Simulation summary

The (100) surface plane of TaNi₃ intermetallic (space group #59) (slab thickness = 6.4 Å) was studied in DFT-LDA, where its work function equals 4.84 eV. Within SCAN, Sb substituting for Ge in GeSi5 (space group P-1) (1 in 4) (remark: doubtful: it includes the strain energy of another functional's geometry) is found to have a substitution energy of 1.05 eV. The (001) surface plane of NiCu₆ intermetallic (space group #12) (slab thickness = 7.6 Å) was studied in GGA-PBE, where its calculated band gap equals 0.00 eV. The (110) surface plane of antifluorite K₂PtCl₆ (space group #225) (slab thickness = 13.7 Å) was studied in BLYP, where its ionization potential equals 6.51 eV. Within PBE0, a neutral carbon self-interstitial (Cᵢ) in TiSiC₂ (space group #156) (32-atom supercell, +2% in-plane biaxial strain, (0001)-oriented in the ordered crystal's frame) is found to have a calculated widest gap near the Fermi level of 1.960 eV and a calculated gap between filled and empty levels of 1.960 eV. Within PBE+D2, a sheet of Sc₂SeTe₂ (space group #166) (1-layer) is found to have an electron affinity of 4.95 eV. InBN2 (space group Cm) was studied in GGA-PBEsol, where its volume equals 11.3 Å³/atom. paraelectric LiTaO₃ was studied in SevenNet-0 (machine-learned potential), where its formation energy equals -2.73 eV/atom. Measurements on LiTaO3 (hexagonal, R3c) find a formation enthalpy of -1419.2 kJ/mol (298 K). Within GGA-PBEsol, CsRbTl2BrCl5 (space group Imm2) is found to have a volume of 34.7 Å³/atom. The (11-20) surface of NiAs-type PtSn (space group P63/mmc) (6.2 Å film) was studied in GGA-PBEsol, where its work function equals 4.67 eV. Within GGA-PBE, a neutral Ga-on-Al antisite in GaAlAsSb (space group R3m) (28-atom cell, from the pure elements) is found to have a formation energy of 0.21 eV. Within SevenNet-l3i5 (machine-learned potential), the (100) surface of TiW (space group Cmmm) (7.8 Å film) is found to have a surface energy of 2.82 J/m2. Within DFT-LDA, the (11-20) surface plane of gallium aluminum antimonide (Ga₃Al₂Sb₅) (space group #160) (slab thickness = 6.6 Å) (remark: doubtful: the gap is so narrow that the bands may be crossed or inverted) is found to have a calculated smallest direct gap of 0.365 eV. Experiment gives Al0.4Ga0.6Sb (alloy, F-43m) a band gap of 1.16 eV (300 K, cast ingot, p-type 8.6e17 to 2.8e18 cm-3, optical). platinum iridium nickel silicide (Pt₂IrNiSi₄) (space group #6) was studied in SevenNet-0 (machine-learned potential), where its volume equals 14.4 Å³/atom. niobium arsenide (NbAs₂) (space group #12) was studied in GGA-PBE (remark: doubtful: it includes the strain energy of another functional's geometry), where its formation energy equals -0.50 eV/atom. Within rev-vdW-DF2, the (110) surface plane of TaMo₄ intermetallic (space group #87) (slab thickness = 14.9 Å) is found to have a density of states within about 0.2 eV of the Fermi level of 0.596 states/eV per atom.